DFT results

| formula | system | method | remark | reaction energy of the ligand's uptake [eV] |
|---|---|---|---|---|
| amorphous HfO2 with 6.7 F/nm² | reaction Hf(CH3)3* + F* + Al(CH3)3(g) → Hf(CH3)4* + AlF(CH3)2(g) at a top Hf atom (originally bonded to 5 F and 1 O), simulation cell with a 1.19 nm² cross-section parallel to the surface | rev-vdW-DF2//r2SCAN+rVV10 | not checked against measurements; a state may be metastable; one patch of a glass that a learned potential made; the surface is metastable, as it has a lower form | 1.17 |
| α-AlF3 (11-20) surface | reaction Al* + F* + H(Me2amd)(g) → Al(Me2amd)* + HF(g) (Me2amd = N,N'-dimethylacetamidinate) at a top Al atom (originally bonded to 5 F), simulation cell with a 1.39 nm² cross-section parallel to the surface | rev-vdW-DF2//r2SCAN+rVV10 | not checked against measurements | -0.78 |
| amorphous Al2O3 with 7.2 F per nm² | reaction AlI2* + F* + HI(g) → AlI3* + HF(g) at a top Al atom (originally bonded to 2 O and 2 F), 1.11 nm² cell | RPBE//r2SCAN+rVV10 | not checked against measurements; a state may be metastable; one patch of a glass that a learned potential made; the surface is metastable, as it has a lower form | 1.30 |